Simulation summary

Compound; Space group; Functional; Result
Ga₂AlNP₂; Imm2, no. 44; PBE+D3(BJ); harmonic mean of the directional hole effective masses 0.228 mₑ
EuPt₂CP; Cmcm, no. 63; PBE+U; volume per atom 17 Å³/atom